formula  space group  theory  energy of formation [eV/atom]
La<sub>2</sub>Th<sub>4</sub>Pb<sub>2</sub>C  #139  r2SCAN+rVV10  -0.30
CsInSe<sub>2</sub>  #122  r2SCANh  -1.13